Simulation summary

compound, space group, system, theory, remark, Eb (positive if bound) [eV]
Ru, P6₃/mmc, "Mo_Ru-O_i pair, 96-site supercell, 3.12 Å apart, sharing 2 host neighbours, O beside 4 Ru", PBEsol on rescaled r2SCAN geometries, not checked against measurements, -0.023
Mo, Im3̄m, "Ta_Mo-N_i pair, 108-site supercell, 3.55 Å apart, sharing 2 host neighbours, N beside 6 Mo", DFT (r2SCAN), not checked against measurements, 0.040